Computed values

formula  system  functional  remark  energy barrier measured from the isolated adsorbed reactants [eV]
Si2H6* + Cl* → SiH3SiH2* + HCl* over Ru(0001) at an Cl precoverage of 5.9 per nm²  1.02 nm² of surface per periodic cell  r2SCAN+rVV10//rev-vdW-DF2  the same calculation in rev-vdW-DF2 missed its lab check on clean surfaces' barriers; an adsorbate has partly split; it may split as it lands; the barrier may be too high, as the path starts above the reactants' lowest state; a lower path, on which other bonds change too, may exist; the barrier may be too low, as DFT didn't follow the whole path  1.96
step in which adsorbed C2H4 and adsorbed O react to give adsorbed CH2CH and adsorbed OH on Rh(100)  -  r2SCAN+rVV10//rev-vdW-DF2  the same calculation in rev-vdW-DF2 missed its lab check  1.13